Computed values

Task: estimate the r2SCAN+rVV10 result for SbTeSe₄ (P-1, No. 2).
Answer: theoretical density 5.46 g/cm³, energy relative to competing phases 82 meV atom⁻¹ and cohesive energy E_c 2.73 eV/atom

Q: What does r2SCAN+rVV10 give for the (116) surface of V4Ga2N (I41/amd)?
A: The γ_surf is 2.26 J/m².